DFT results

Within r2SCAN+rVV10, a 2D sheet of H2FeO2 (strained -0.5% along both in-plane axes) is found to have a magnetic moment of 0.80 μ_B/atom. Within PBE, Mn2Fe2PdNi3 (#47) (+1.5% axial strain along [010] at fixed cross-section) is found to have a magnetic moment of 1.87 μ_B/atom.